otherwise H-covered Si(001)-2×1, reaction H* + Cl* → HCl(g) (recombinative desorption) at the two atoms of one dimer (Si-H and Ge-Cl), 2.36 nm² cell by HSE06-D3(BJ)//r²SCAN+rVV10 with a ωB97M-V cluster correction (remark: r2SCAN+rVV10 missed its lab check on barriers; no saddle was found) => activation energy Ea 2.55 eV
clean Cu(111), reaction RuO4 → RuO4* (between the inhibitors) at a full inhibitor layer of benzenethiol (bound by PhSH → C6H5S* + ½ H2; 5.4 per nm²), less one molecule per cell,, 1.48 nm² cell by rev-vdW-DF2//r²SCAN+rVV10 (remark: not checked against measurements; the adsorbed precursor is ionized, so this holds only at about one per cell; the inhibitors move aside, over an unknown barrier; the top may be a constrained point on the way into the layer) => activation energy from the adsorbed state 0.93 eV
α-quartz SiO2(10-10) with 7.6 vicinal silanols per nm², etch step (*O)3Si(OH) + HF(g) + NH3(g) → (*O)2SiF(OH) + *OH + NH3(g) (HF breaking the Si-O back bond, with NH3 as the proton's relay), 1.31 nm² cell by HSE06-D3(BJ)//r²SCAN+rVV10 (remark: r2SCAN+rVV10 missed its lab check on barriers) => activation barrier relative to the adsorbed reactants 1.58 eV, relative TS energy (separated reactants = 0) 0.26 eV, backward barrier from the surface-bound products 0.25 eV
Si32P4O74 supercell representing PSG with Si/P = 8, reaction Si-O + H2O → Si-OH + H-O of one molecule with one Si-O bond, mean over 3 typical bonds by rev-vdW-DF2 on r²SCAN+rVV10 geometries (remark: barely checked against measurements; the glass is a bond-switching model; probably about 0.2 eV too low, to judge by coupled cluster on molecules) => activation energy Ea from the lowest-energy pre-reaction state at the bond 1.63 eV